First-principles data

DFT-PBE run on WMoS2Se2 [P3m1], In substituting for Mo, 1 in 4 (remark: doubtful: the moment doesn't fit the electron count, so bands are partly filled on this k-mesh) finished: cell spin magnetic moment = 1.159 μ_B, highest spin moment of any atom = 0.163 μ_B
PBEsol+D3(BJ) run on trigonal kalsilite (AlKO4Si), Ga substituting for Si, 1 in every 6 substituted finished: cell spin magnetic moment = 1 μ_B, highest spin moment of any atom = 0.191 μ_B
DFT-r2SCAN run on Sn2SiGeC4 [P-4m2], In substituting for Sn, 1 in 8 (remark: doubtful) finished: cell spin magnetic moment = 0.259 μ_B, highest spin moment of any atom = 0.047 μ_B
DFT-PBEsol run on Al4GaInN6 [Cm, monoclinic], neutral H interstitial, 36-atom host supercell (remark: doubtful: the k-mesh, or the interpolation on it, may be too coarse) finished: cell spin magnetic moment = 0.926 μ_B